TaBS<sub>4</sub> [#141] | rev-vdW-DF2 | atomic volume 17.3 Å3/atom
RbNa<sub>2</sub>Cd<sub>3</sub>As<sub>3</sub> [#193] | HSE06 | calculated band gap 0.36 eV
MnSn [P63/mmc] | r2SCAN | volumetric mass density 6.94 g/cc | E<sub>compound</sub> − E<sub>competing</sub> phases 65 meV/atom | atomisation energy per atom 3.23 eV per atom | DOS at the Fermi level 0.36 per eV per atom
BaV(PO<sub>4</sub>)<sub>2</sub> [#12] | r2SCAN+rVV10 | largest atom-resolved magnetic moment 0.79 Bohr magnetons | saturation magnetic polarisation J<sub>s</sub> 0.00 T | energy advantage of parallel spin alignment over the best alternative arrangement -2 meV per magnetic atom
rhombohedral In<sub>2</sub>O<sub>3</sub> | r2SCAN | calculated band gap 1.80 eV; vs lab value: band gap = 3.0 eV (corundum type, approximate)
Sc<sub>3</sub>Ti<sub>3</sub>Al<sub>2</sub>Ge<sub>2</sub> [#11] | PBE | magnetization M 0.00 μ_B/atom
BiMn<sub>4</sub>O<sub>3</sub>(SeO<sub>3</sub>)<sub>3</sub> [#1] | r2SCAN | largest atom-resolved magnetic moment 4.05 Bohr magnetons | saturation magnetic polarisation J<sub>s</sub> 0.43 T | energy advantage of parallel spin alignment over the best alternative arrangement -17 meV per magnetic atom
BaLa<sub>2</sub>O<sub>4</sub> [#227] | HSE06 | formation energy per atom -3.25 eV per atom
Ta<sub>2</sub>Be<sub>2</sub>B<sub>2</sub>H [#187] | r2SCAN | atomic volume 8.8 Å3/atom
Li<sub>3</sub>Fe<sub>2</sub>GaO<sub>6</sub> [#164] | r2SCAN+U | magnetization M 0.00 μ_B/atom
CsKSe [F-43m] | HSE06 | calculated direct gap E<sub>g</sub>^dir 3.18 eV
Fe<sub>3</sub>GeH [#221] | r2SCAN | largest atom-resolved magnetic moment 2.47 Bohr magnetons | saturation magnetic polarisation J<sub>s</sub> 1.79 T | absolute DOS spin polarization at E<sub>F</sub> 41 % | energy advantage of parallel spin alignment over the best alternative arrangement 31 meV per magnetic atom
Zr<sub>2</sub>BS [#166] | r2SCAN | volumetric mass density 5.68 g/cc | E<sub>compound</sub> − E<sub>competing</sub> phases -27 meV/atom | atomisation energy per atom 6.49 eV per atom | DOS at the Fermi level 0.31 per eV per atom
Cu2CdO4 [P2/c] | r2SCAN+rVV10 | magnetization M 0.00 μ_B/atom
Sr2OsH6 [Fm-3m] | r2SCAN | atomic volume 12.3 Å3/atom
Pb<sub>2</sub>ZnF<sub>6</sub> [#41] | HSE06 | calculated direct gap E<sub>g</sub>^dir 6.03 eV | volumetric mass density 7.33 g/cc | E<sub>compound</sub> − E<sub>competing</sub> phases 12 meV/atom